rev-vdW-DF2 predicts that a 2D sheet of Pd5SnTe2 has a near-Fermi-level density of states (DOS, window half-width ≈ 0.4 eV) of 0.460 states/eV per atom. DFT-r2SCAN predicts that substitutional magnesium on the nickel site in 2H-barium nickelate (1 in 6) has an energy of substitution of -0.15 eV. vdW-DF3-opt1 gives substitutional gallium on the zinc site in Sr2ZnIn2 in C2/m, monoclinic (1 in 6) (remark: doubtful: it includes the strain energy of another functional's geometry) an energy of substitution of -0.43 eV. DFT-r2SCAN predicts that MgYNi2Ga2 in P-3m1, trigonal has a near-Fermi-level density of states (DOS, window half-width ≈ 0.2 eV) of 0.589 states/eV per atom. DFT-r2SCAN predicts that a neutral copper-site vacancy in TaIr2Cu in P4/mmm, tetragonal (32-atom cell, from the pure elements) has a defect formation energy of 1.66 eV. DFT-PBEsol predicts that the BaSr2RhO5(100) surface in Immm, orthorhombic (7.6 Å film) has a calculated VBM–CBM gap of 0.00 eV. rMS-RPBEl gives a neutral selenium-site vacancy (site 2 of 3) in WSe6ICl6 in P-1, triclinic (28-atom cell, from the pure elements) (remark: doubtful: it includes the strain energy of another functional's geometry) a defect formation energy of -0.16 eV. DFT-PBEsol predicts that PbAt2 in P6_3mc, hexagonal has an average electron effective mass of 0.20 m0. DFT-r2SCAN predicts that the Ti2Nb3N5(010) surface in C2/m, monoclinic (8.6 Å film) has a work function of 2.75 eV. TASK gives substitutional carbon on the nitrogen site (site 2 of 3) in α-triphosphorus pentanitride in C2/c, monoclinic (1 in 20) a net spin magnetization integrated over the cell of 0.998 Bohr magnetons and a maximum site-projected spin moment of 0.413 Bohr magnetons. DFT-r2SCAN gives a neutral Ti-on-Al antisite (next to 8 Al and 4 Ti) in Ti4Al5 in I4/mmm (27-atom cell) a near-Fermi-level density of states (DOS, window half-width ≈ 0.4 eV) of 0.789 states/eV per atom. r2SCAN+D3(BJ) predicts that ZrTaSn2Se8 in P2/m, monoclinic has a volume per atom of 25.7 Å3/atom. SevenNet-l3i5 (machine-learned potential) gives Fe5Ir in Cmmm, orthorhombic an isotropic shear modulus μ (Hill approximation) of 73.27 GPa, a Hill Young's modulus E_H of 189.5 GPa, a Poisson's ratio (Voigt–Reuss–Hill average) of 0.293, a polycrystalline longitudinal elastic wave velocity v_l of 4.799 km s⁻¹, a polycrystalline transverse sound velocity of 2.597 km s⁻¹ and an elastic Debye temperature θ_D of 376.8 K. DFT-HSE06 predicts that the Sc6SbSe5(010) surface in C2/m, monoclinic (17.4 Å film) has a near-Fermi-level density of states (DOS, window half-width ≈ 0.2 eV) of 0.389 states/eV per atom. DFT-r2SCAN gives a (110) film of ErPd2Sn (about 9 Å thick, with Li for the outermost Er) a work function of 3.86 eV. DFT-HSE06 gives the (110) surface of VNi in P4/mmm (8.8 Å film) a work function of 4.25 eV. DFT-HSE06 gives Zn substituting for Li in RbLiCrO4 in P63 (1 in 6) (remark: doubtful: it includes the strain energy of another functional's geometry) an energy of substitution of 2.26 eV. DFT-HSE06 predicts that Ta2WMoS8 in P3m1 has a near-Fermi-level density of states (DOS, window half-width ≈ 0.4 eV) of 0.276 states/eV per atom. r2SCAN+D3(BJ) gives HfSTe in P2/m, monoclinic a formation energy per atom of -1.42 eV per atom. DFT-PBEsol gives Sr2PdGe2 in C2/m, monoclinic a formation energy per atom of -0.69 eV per atom. DFT-r2SCAN predicts that the La2AgGa2(100) surface in P4/mbm, tetragonal (14.2 Å film) has a mean distance to the closest neighbouring atom of 2.925 angstrom, a vertical distance between the film's topmost and bottommost nuclei of 13.14 angstrom and a shortest interatomic contact of 2.728 angstrom. DFT-PBEsol predicts that a (010) slab of triiron boride (Fe3B) in Pnma, orthorhombic (6.5 Å film) has a near-Fermi-level density of states (DOS, window half-width ≈ 0.2 eV) of 0.849 states/eV per atom, a spin polarisation in the vicinity of the Fermi level of -20.79 % and a maximum site-projected spin moment of 2.458 Bohr magnetons. DFT-HSE06 predicts that substitutional chlorine on the carbon site (site 1 of 2) in Zr4NiC3 in P6_3/mmc, hexagonal (1 in 18) has a near-Fermi-level density of states (DOS, window half-width ≈ 0.4 eV) of 0.260 states/eV per atom. v2-sregTM predicts that substitutional phosphorus on the nitrogen site (site 4 of 6) in TiTa3W2N6 in P3m1, trigonal (16.7% P) has a near-Fermi-level density of states (DOS, window half-width ≈ 0.4 eV) of 0.359 states/eV per atom, a spin polarisation in the vicinity of the Fermi level of -10.04 %, a net spin magnetization integrated over the cell of 0.527 Bohr magnetons and a maximum site-projected spin moment of 0.340 Bohr magnetons.